| Formula | Symmetry | Method | Result |
|---|---|---|---|
| half-Heusler TiIrAs | F-43m | DFT-r2SCAN | modulus of rigidity (G) 69.8 GPa; tensile modulus 186 GPa; Poisson's ratio (μ) 0.33; ρ 10.2 g/cc; B 185 GPa; universal anisotropy index A^U 0.29 |
| NiSbO4 | #109 | r2SCAN+U | O 2p electron count per atom (filled states) 5.0; centroid of the occupied O 2p PDOS (EF = 0) -3.58 eV |
| VNi4Pt4 | #1 | DFT-r2SCAN | average volume per atom 13.1 A^3/atom |
| Y2CrTiO6 | P21/c | r2SCAN+U | O 2p electron count per atom (filled states) 5.0; band center ε_2p − E_VBM of occupied O states -4.96 eV |